compound, space group, method, maximum absolute site-projected moment within Se spheres [Bohr magnetons]
monoclinic AgSeBr4, C2/c, hybrid DFT (HSE06), 0.34